DFT results

Ge(100)-(2×1), with one H on each dimer atom, etch step (*Ge)2GeBr2 + Br(g) → (*Ge)GeBr3 + *Ge• (Br• breaking the Ge-Ge back bond; once the site has reacted with 1 HBr), 1.28 nm² cell | r²SCAN+rVV10 (remark: the path was followed in a higher electronic state; without the halogen atom's spin-orbit coupling) | zero-point correction to the reaction energy (from the separated reactants to the product) 0.01 eV
α-cristobalite SiO2(101) with 4.9 single silanols per nm², reaction O-TaCl3(OH)* + H2O → O-TaCl2(OH)2* + HCl (co-reactant's ligand exchange; following O-H* + TaCl5 → O-TaCl4* + HCl and then O-TaCl4* + H2O → O-TaCl3(OH)* + HCl; the grafted Ta is bonded to one O and one OH of the surface), 1.63 nm² cell | r²SCAN+rVV10 | zero-point correction to the reaction energy (from the separated reactants to the separated products) -0.05 eV